First-principles data

FeSc2TiO6 (space group No. 1) was studied in r²SCAN+U and HSE06, where its largest shear thickness coupling k2 equals 2.1 %, its largest clamped film e31f equals 0.77 C/m² and its largest harvesting figure equals 3.2 GPa.
S4I2O15 (space group P1) was studied in r²SCAN+rVV10 and r²SCAN, where its largest shear thickness coupling k2 equals 1.7 %, its largest clamped film e31f equals 0.28 C/m² and its largest harvesting figure equals 0.72 GPa.
Within r²SCAN+rVV10 and r²SCAN, In3AsSe3 (space group No. 31) is found to have a largest shear thickness coupling k2 of 4.4 %, a largest clamped film e31f of 0.25 C/m² and a largest harvesting figure of 0.66 GPa.
Within r²SCAN, Mg2CdO3 (space group No. 9) is found to have a largest shear thickness coupling k2 of 14.2 %, a largest clamped film e31f of 0.84 C/m² and a largest harvesting figure of 11.0 GPa.
Be2GeSiAs4 (space group No. 82) was studied in r²SCAN, where its largest shear thickness coupling k2 equals 0.3 %, its largest clamped film e31f equals 0.16 C/m² and its largest harvesting figure equals 0.3 GPa.
Within r²SCAN, PbB4O7 (lead tetraborate) (space group No. 31) is found to have a largest shear thickness coupling k2 of 1.4 %, a largest clamped film e31f of 0.98 C/m² and a largest harvesting figure of 7.5 GPa.
BaAg2SnS4 (space group No. 23) was studied in r²SCAN, where its largest shear thickness coupling k2 equals 0.3 %, its largest clamped film e31f equals 0.11 C/m² and its largest harvesting figure equals 0.1 GPa.
ZnV3O8 (space group No. 45) was studied in r²SCAN+U and HSE06, where its largest shear thickness coupling k2 equals 0.6 %, its largest clamped film e31f equals 0.36 C/m² and its largest harvesting figure equals 1.3 GPa.
LaBiCu2O2Se2 (space group No. 99) was studied in r²SCAN, where its largest shear thickness coupling k2 equals 33.3 %, its largest clamped film e31f equals 2.79 C/m² and its largest harvesting figure equals 15.4 GPa.
MgCdTe2 (space group P-4m2) was studied in r²SCAN+rVV10 and r²SCAN, where its largest shear thickness coupling k2 equals 1.1 %, its largest clamped film e31f equals 0.14 C/m² and its largest harvesting figure equals 0.2 GPa.
Within r²SCAN+rVV10 and r²SCAN, Ba4GeSiS8 (space group No. 26) is found to have a largest shear thickness coupling k2 of 0.2 %, a largest clamped film e31f of 0.08 C/m² and a largest harvesting figure of 0.05 GPa.
Within r²SCAN+rVV10 and r²SCAN, BaSrCa2Sb2O (space group No. 107) is found to have a largest shear thickness coupling k2 of 4.5 %, a largest clamped film e31f of 0.44 C/m² and a largest harvesting figure of 1.2 GPa.